[DFT (r2SCAN)] absorbed moisture (a single H2O, molecular or as two -OH groups) in amorphous indium-gallium-zinc oxide with a metal atom ratio of 5:1:3, at a site beside a void where it rests at charge 0 as two hydroxyls, with O bonded to Zn at 2.03 Å, In at 2.22 Å, In at 2.31 Å, and O bonded to In at 2.13 Å, In at 2.16 Å, In at 2.43 Å (remark: a learned potential made the glass; not checked against measurements, and a related check on crystals missed; one site in one model): energy change on splitting the molecule into two hydroxyl groups = -1.35 eV
[HSE06 on r2SCAN geometries] amorphous-phase InGaZnO4, Zn atom (bonded to 4 O at 1.94 to 2.02 Å), defect-free, melt-quenched sample 7 (remark: such values missed their lab check; a learned potential made the glass): ⁶⁷Zn NQCC (C_Q) = -11.3 MHz
[ωB97M-V//r2SCAN+rVV10] amorphous Al2O3 surface bearing 7.2 OH groups per nm², trimethylgallium adsorbed, simulation cell cross-section 1.11 nm² (remark: not checked against measurements; includes a surface proton's move; one patch of a glass that a learned potential made; the slab has a lower form): molecular ΔE_ads (negative for binding) = -1.34 eV
[DFT (LDA)] 4-layer stack of H-MoTe2 in AbA BcB AbA BcB stacking, stacking sequence read from the bottom up, capital letters denote anions (remark: not checked against measurements): theoretical electronic band gap = 0.8 eV
[DFT (PBEsol)] Re3B (Cmcm, orthorhombic) (remark: not checked against measurements; the lattice has imaginary phonons at 295 K in one or more functionals): specific Sharvin conductance, (111) plane = 0.921 ×10¹⁵ S/m², ⟨G/A⟩ in the ballistic limit, averaged over all plane normals = 0.815 ×10¹⁵ S/m²
[HSE06 on r2SCAN geometries] amorphous In-Zn-O with In:Zn = 5:1, In atom (bonded to 6 O at 2.06 to 2.58 Å), defect-free, melt-quenched sample 1 (remark: such values missed their lab check, which had only other elements; a learned potential made the glass): ¹¹⁵In quadrupolar coupling constant C_Q = -324 MHz
[r2SCAN+rVV10//rev-vdW-DF2] dissociation of adsorbed CNH into adsorbed CN and H on Mo(111) (remark: the same calculation in rev-vdW-DF2 missed its lab check): forward activation barrier from the adsorbed reactant = 0.88 eV
[r2SCAN+rVV10 + harmonic transition-state theory on rescaled rev-vdW-DF2 geometries and vibrations] inward diffusion of C at the Ir(111) surface, 1.7 C atoms/nm², from its most stable site up to 2.15 Å deep to that 2.15 to 4.3 Å deep: log₁₀(k/s⁻¹) at 200 °C = -20.2, log₁₀(k/s⁻¹) at 300 °C = -14.4, log₁₀(k/s⁻¹) at 400 °C = -10.4
[HSE06 on r2SCAN+rVV10 geometries] polar Pca2₁ Hf0.5Zr0.5O2 with cation-site Gd and anion-site F fractions of 3.12% and 1.56% respectively, zero stress, single Zr16Hf15GdO63F SQS, homogeneous polarization switching via Pbcm, O ions crossing the cation planes (remark: 4f levels left out): theoretical electronic band gap (at the transition state) = 5.7 eV
[harmonic transition-state theory on r2SCAN+rVV10//rev-vdW-DF2] elementary step CH3C* → CH3* + C* on RhAl(110) with mixed Al/Rh termination (remark: the same calculation in rev-vdW-DF2 missed its lab check on barriers): log₁₀ of the forward rate constant kf (s⁻¹) at 200 °C = -8.5, log₁₀ of the forward rate constant kf (s⁻¹) at 300 °C = -4.8, log₁₀ of the forward rate constant kf (s⁻¹) at 400 °C = -2.3, lg(k_rev/s⁻¹) at 300 °C, site-normalised, unit coverages = 4.9
[DD-r2SCAN] beta-Si3N4, pair made of Si-site C and interstitial H, net magnetization 1 μB (q = 0), 0 μB (q = -1), metastable geometry for q = -1 (remark: one charge is never the lowest (negative U); it has rearranged away from the named sites; other motions may carry the capture; such barriers missed their lab check, and real ones can be far lower): Marcus electron-capture barrier, q = 0 = 0.10 eV
[rev-vdW-DF2//r2SCAN+rVV10] bare tungsten(110), reaction Mo(CO)6 → Mo(CO)5* + CO* at a full inhibitor layer of 1-hexyne (bound by BuCCH → C6H9* + ½ H2; 5.4 per nm²), simulation cell cross-section 1.48 nm² (remark: not checked against measurements; from a constrained structure, not a true saddle): ΔETS (vs. separated reactants) = 4.48 eV, ΔE‡ (from the adsorbed state) = 4.81 eV, transition-state destabilization by the inhibitor (positive if raised), inhibited minus uninhibited surface at their respective best sites = 9.32 eV